Calculated properties

1. Ir(CO)2* dissociation into Ir(CO)* and CO* on Ir(111): rev-vdW-DF2 Ir-C distance in the transition state (breaking bond) 2.98 Å, magnitude of the transition state's imaginary frequency (rigid slab) 18 cm-1, net Bader charge on the adsorbate in the transition state -0.13 e, zero-point correction to the forward barrier -0.02 eV